Calculated properties

Sc2Pt10SbAs (I4/mmm) by DFT-PBEsol (remark: doubtful: the average over energy may be far from the value at the Fermi level itself, and can even change the other way) → density of states within about 0.4 eV of the Fermi energy 0.229 states/eV per atom
ordered Sn₀.₂₅Si₀.₇₅ (Pm), Vac_Si× defect (site 2 of 9), 24-atom cell by GAM → density of states within about 0.4 eV of the Fermi energy 0.188 states/eV per atom
LiRaAgAs₂ (F222) by DFT (r2SCAN) → density of states within about 0.4 eV of the Fermi energy 0.167 states/eV per atom, G_Hill 33.42 GPa, Hill-averaged Young's modulus 82.32 GPa, Poisson's ratio from the Hill-averaged bulk and shear moduli 0.232, longitudinal acoustic velocity (polycrystalline average) 3.732 km s⁻¹, shear sound speed (polycrystalline) 2.206 km s⁻¹
Ca3Pd4Bi2 (C2/m), neutral Pd vacancy (10-fold site), 36-atom cell by vdW-DF-cx → density of states within about 0.4 eV of the Fermi energy 0.370 states/eV per atom